Computed values

| formula | symmetry | method | remark | result |
|---|---|---|---|---|
| Rb2Ta4O11 | R-3c | r2SCANh | - | ΔHf -3.0 eV/atom |
| monoclinic Cu2GeS3 | Cc | DFT-HSE06 | - | mean atomic volume 19 Å3/atom |
| Ca4OF6 | P4_2/nmc | DFT-HSE06 | - | calculated E_gap 6.5 eV |
| delta-Sb2Te | - | r2SCAN+D4 | - | crystallographic density Dx 6.41 g cm⁻³; decomposition energy ΔEd (compound minus competing phases) 7 meV/atom; DOS at the Fermi level 0.05 per eV per atom |
| Tl2CdGePo4 | I-42m | r2SCAN+rVV10 | - | bulk modulus 27 GPa |
| GaCrB2O6 | R-3 | r2SCAN+U | without scattering by spins | κph,a (300 K, r2SCAN+U BTE) 24.69 W/mK; lattice thermal conductivity along the b axis at 300 K (BTE, r2SCAN+U) 24.69 W/mK; c-axis lattice thermal conductivity at 300 K from the Boltzmann transport equation with r2SCAN+U 22.14 W/mK; r2SCAN+U Boltzmann-transport lattice thermal conductivity κl along the highest-κ direction at 300 K 24.69 W/mK; average lattice thermal conductivity of the isotopically pure crystal at 300 K (BTE, r2SCAN+U) 24.32 W/mK |
| RbCu4Se3 | P4/mmm | r2SCAN+rVV10, from the optical spectrum | - | plasma frequency of the conduction electrons 2.25 eV |
| filled Re3B-type V3PN | - | DFT-r2SCAN | - | mean atomic volume 11 Å3/atom |